alpha-Al2O3 in R-3c, C on O's site next to Mg on Al's site, charge -1, spin 1, about C1 symmetry, nucleus: O with 4 Al at 1.85 to 2.00 Å, 2.66 Å from the atom with the most spin by HSE → isotropic ¹⁷O hyperfine coupling a -10.1 MHz, axial ¹⁷O hyperfine coupling b (A∥ = a + 2b) -3.62 MHz, quadrupole coupling eQVzz/h of ¹⁷O 2.65 MHz, field-gradient asymmetry η 0.33, net spin on the atom (in its Voronoi cell) 0.043 electrons, net s spin on the atom (in its PAW sphere) 0.003 electrons